- Al<sub>3</sub>B<sub>3</sub>N<sub>5</sub>P [Amm2]: HSE06 calculated band gap 0.0 eV